Calculated properties

CuGeO2 (space group Cmc21, No. 36)
functional: DFT (PBE)
mean atomic volume: 12.3 Å^3/atom

Cu4ICl3 (space group P-43m, No. 215), -2% isotropic strain within the (111) plane
functional: optB88-vdW
mean atomic volume: 21.3 Å^3/atom